Computed values

Calculations on KMgSb (P4/nmm) (biaxial ε<sub>∥</sub> = -1%, (001) plane) with PET-OMat-S (machine-learned potential) yield an energy relative to the unstrained cell of 1.026 meV/atom and a mean in-plane stress, positive in tension of -0.514 GPa.
With PET-OMAD-S (machine-learned potential), we obtain for Mn<sub>3</sub>Ir (P6<sub>3</sub>/mmc) (biaxial ε<sub>∥</sub> = -0.8%, (11-20) plane) an energy relative to the unstrained cell of 2.379 meV/atom and a mean in-plane stress, positive in tension of -4.311 GPa.
Calculations on a two-dimensional structure of MoReSe<sub>4</sub> (biaxially strained in plane by -0.5%) with PET-OMAD-S (machine-learned potential) yield an energy relative to the unstrained cell of 0.645 meV/atom and a mean in-plane stress, positive in tension of -0.678 N/m.
With DFT (PBEsol), we obtain for Tl<sub>2</sub>BiSbSe<sub>4</sub> (C2/m) (biaxial ε<sub>∥</sub> = +2%, (010) plane) an energy relative to the unstrained cell of 5.356 meV/atom and a mean in-plane stress, positive in tension of 1.505 GPa.